Crystal	Space group	Case	Method	Work function [eV]
tetragonal Y4TaN5	I4	(1 1 0) face, 21.1 Å slab	r2SCAN+D3(BJ)	2.64
orthorhombic YPd3Au4	Immm	(1 0 0) face, 7.9 Å slab	DFT-HSE06	4.40
SrCaAg2	P4/mmm	(110) surface, 10.6 Å film	DFT-HSE06	2.64
Hf2TaNi	P4/mmm	(110) surface, 8.8 Å film	DFT-r2SCAN	4.21